formula, case, method, remark, contribution of initial-state effects to the hafnium 4f XPS shift compared with the same atom without the defect [eV]
amorphous HfO2 on an amorphous SiO2 substrate, Hf atom (bonded to 5 O at 1.94 to 2.15 Å; 2.2 Å from the defect's centre; 0.8 Å into the amorphous HfO2 from the interface) at an O vacancy (charge +1; spin moment 1 μB; 2.7 Å into the amorphous HfO2 from the interface) in a stack, PBEsol ΔSCF on HSE06 geometries, atoms' shifts narrowly missed their lab check; one small model of the interface; includes a wider rearrangement of the stack; the frozen core made Hf's shifts 21% too large in test molecules, 0.33